Simulation summary

We ran G0W0@ωB97X-D3(BJ)//ωB97X-D3(BJ) on gaseous Sb(CF3)2 (name: bis(trifluoromethyl)antimony) (remark: not checked against measurements) and found that its binding energy of occupied level 13, counted from the highest, with levels of like energy grouped is 23.4 eV, its binding energy of occupied level 14, counted from the highest, with levels of like energy grouped is 23.6 eV, its binding energy of occupied level 15, counted from the highest, with levels of like energy grouped is 38.1 eV and its binding energy of occupied level 16, counted from the highest, with levels of like energy grouped is 40.7 eV.
We ran r²SCAN+rVV10 on r²SCAN geometries on an additional tungsten atom in the amorphous HfAl2O5 matrix (midgap Fermi level) (remark: not checked against measurements; a learned potential made the glass; a higher charge may be more stable) and found that its preferred charge state is 4 e.
We ran RPBE on a complex of an interstitial hydrogen atom and the tantalum vacancy in hexagonal TaSi2 (space group P6222) (remark: not checked against measurements) and found that its formation energy above that of the most favorable H site, at the Ta-rich extreme where the formation energy of a native defect falls to zero is 3.42 eV, its formation energy above that of the most favorable H site, at the Si-rich extreme where the formation energy of a native defect falls to zero is 0.00 eV and its ΔE_f relative to the most stable H site (midpoint chemical potentials) is 1.35 eV.
We ran rev-vdW-DF2 on the reaction SiF4* → SiF3* + F* on Ru/Si-terminated CsCl-type RuSi(110) precovered with 3.1 Cl per nm² (0.97 nm² cell) (remark: this method missed its lab check on clean surfaces' barriers; DFT didn't follow the whole path; it binds differently on the clean surface) and found that its transition-state energy relative to that on the clean surface, both referenced to the gas phase is -0.08 eV.
When an ordered monolayer of the phosphonic acid C18H39O3P (R-PO(OH)2 → RPO3H* + ½ H2, R = octadecyl) on bare Pd(111) surface (2-molecule cell, 4.36 molecules/nm²) is calculated with BEEF-vdW on rev-vdW-DF2 geometries (remark: this kind of calculation missed its lab check; r2SCAN+rVV10's magnetism here may be an artefact; such changes were mostly too negative; without spin, though the layer may be magnetic), the work-function modification Δϕ due to the coating is -1.32 eV.
We ran r2SCAN on tetragonal WSi2 (space group I4/mmm) (remark: not checked against measurements; may not be converged with the cell's size) and found that its energy of formation of a Schottky defect per formula unit in the dilute limit is 6.03 eV, its E_f of an antisite pair at infinite separation is 9.35 eV and its E_f(V_Si + Si_i) at infinite separation is 7.95 eV.
We ran harmonic transition-state theory on RPBE//rev-vdW-DF2 on the Ni(CH2CHCH2)2* → Ni(CH2CHCH2)(CH2CHCH)* + H* step on Ni-terminated δ-Ni2Si(100), indexed with b < a < c, at an Cl precoverage of 5.7 nm⁻² (periodic surface cell of 1.05 square nanometres) (remark: may be too fast, as any rise to the separated fragments isn't counted) and found that its log₁₀ of the reaction probability per gas-surface collision at 300 °C, without blocking by the layer is -21.0.
When an O atom (neighbours Ga at 1.77 Å (which has 4 O), Ga at 1.82 Å (3 O); 2.96 Å from the defect) at an O vacancy (charge 0; the missing O was bonded to 3 Ga; nearest metals Ga at 1.5 Å, Ga at 1.5 Å, Ga at 3.4 Å, Ga at 3.7 Å and Ga at 3.7 Å) in a-InGaO (In:Ga = 1:5) is calculated with LAK on r²SCAN geometries (remark: such values missed their lab check; a learned potential made the glass; includes a lasting rearrangement of the glass), the electric quadrupole coupling constant C_Q of the O-17 nucleus is -5.31 MHz and the electric field gradient asymmetry parameter is 0.21.
When gaseous Mo(C2H4)(CO)2 (name: dicarbonyl(ethylene)molybdenum) is calculated with binary-encounter-Bethe (BEB) theory on G0W0 levels//ωB97X-D3(BJ) (remark: not checked against measurements), the total ionisation cross section σ_ion for 50 eV electrons is 18.5 Å², the total ionisation cross section σ_ion for 70 eV electrons is 19.5 Å², the total ionisation cross section σ_ion for 100 eV electrons is 19.0 Å², the total ionisation cross section σ_ion for 200 eV electrons is 15.2 Å², the total ionisation cross section σ_ion for 500 eV electrons is 9.06 Å² and the total ionisation cross section σ_ion for 1000 eV electrons is 5.52 Å².
We ran r²SCAN+rVV10 on the band of the bend of SiH bonded to two Si and Sn (the higher in wavenumber of 2 such; one mode per cell) at the reacting site after the step SiH4(g) → SiH3* + H* (at the two atoms of one dimer (bare Si and bare Sn)) on bare Si(001)-2×1 (slab model with a cell area of 2.4 nm²) (remark: not checked against measurements; the product may have lower forms) and found that its out-of-plane IR intensity per cell is 0.0 km/mol.
When the gas-phase dissociation WCl5(NHtBu)⁻ → WCl4(NHtBu)⁻ + Cl is calculated with ωB97M-V//ωB97X-D3(BJ) (remark: not checked against measurements; far from the other functionals), the energy change on dissociation at 0 K is 2.64 eV.
We ran r2SCAN on B migration by the interstitial mechanism in zinc-blende ZnS (space group F-43m) (path: the lowest for long-range travel, charge +3) (remark: a rival form or path lies close; it may have changed its form; not checked against measurements) and found that its activation energy for migration in the most favorable orientation, (001) biaxial strain of -2% is 1.151 eV.
When a surface Hf atom (bonded to 6 O, and to N of the adsorbate; 1.1 Å below the adsorbate-free surface's top heavy atom) beside intact adsorbed aniline on hydroxylated monoclinic HfO2(001) surface (7.6 bridging OH/nm²) (surface coverage 0.95 nm⁻²) is calculated with PBEsol ΔSCF on r²SCAN+rVV10 geometries (remark: its lab check passed, but had no case like this; its calibration, in a metal, may not carry over; less sure for a transition metal in a compound), the Hf 4f7/2 core-level binding energy (CLBE, from the surface's pre-adsorption vacuum level, aligned to one measured peak) is 20.88 eV.
When the band of the Si-O stretch of O bonded to Hf and Si (mixed with the Hf-O stretch of O bonded to Hf and Si; one mode per cell) at the reacting site before the step O-HfBr3* + H2O → O-HfBr2(OH)* + HBr (earlier: HfBr4 binds at O-H and loses Br as HBr) on α-cristobalite SiO2(101) with 4.9 single silanols per nm² (1.6 nm² cell) is calculated with rev-vdW-DF2 (remark: not checked against measurements), the out-of-plane IR intensity per cell is 380 km/mol.
When the reaction Cu* + Cl* + Hdmae(g) → Cu vacancy + Cu(dmae)(g) + HCl(g) (dmae = 2-dimethylaminoethoxide) at a top Cu atom (originally bonded to 3 Cl) on (110) CuCl surface (in-plane supercell area: 1.60 nm2) is calculated with r²SCAN+rVV10 (remark: this method missed its lab check on which materials etch; the whole slab distorted, so it may not be the real surface), the overall reaction energy per atom removed is 3.79 eV.
We ran r²SCAN+rVV10 with HSE06 band edges on interstitial Li in orthorhombic Sb2Se3 (space group Pnma) (remark: a lower state may be missing; the carriers may be the host's own; a further charge may be stable) and found that its single stable charge state of the dopant is 1 e.